NbO4Ti (I41md), (110)-oriented surface, 7.1-Å-thick slab by SevenNet-l3i5 (machine-learned potential) -> surface energy σ 0.79 J m-2
CsSnF3 (Pnma), (010) surface, 6.8 Å film by DFT-r2SCAN (remark: doubtful: it includes the strain energy of another functional's geometry) -> surface energy σ 0.25 J m-2
NiPdSn (P21/m), (001)-oriented surface, 12.4-Å-thick slab by PET-OMat-S (machine-learned potential) -> surface energy σ 0.73 J m-2
As2CaHgSr (Cmc21), (110)-oriented surface, 12.7-Å-thick slab by DFT-r2SCAN -> surface energy σ 0.89 J m-2
TiPd5Cu2 (I4/mmm), (100) surface, 3.9 Å film by DFT-r2SCAN -> surface energy σ 1.74 J m-2
NbW8 (I4/mmm), (100) surface, 19.0 Å film by DFT-PBEsol -> surface energy σ 4.35 J m-2
Ir4Ni (R-3m), (10-11)-oriented surface, 7.0-Å-thick slab by r2SCAN+rVV10 -> surface energy σ 3.42 J m-2
AlGa2Hf2 (Fdd2), (100)-oriented surface, 11.6-Å-thick slab by DFT-PBEsol -> surface energy σ 1.86 J m-2
Sc5CO5 (C2/m), (100) surface, 9.4 Å film by HSEsol (remark: doubtful: it includes the strain energy of another functional's geometry) -> surface energy σ 2.72 J m-2
LaSb (P4/mmm), (110)-oriented surface, 14.6-Å-thick slab by DFT-PBEsol -> surface energy σ 0.76 J m-2
AgInSn (R3m), (11-20)-oriented surface, 8.4-Å-thick slab by DFT-r2SCAN -> surface energy σ 0.28 J m-2
Ge4HfTi (C2/m), (110)-oriented surface, 8.9-Å-thick slab by PET-OMat-S (machine-learned potential) -> surface energy σ 1.01 J m-2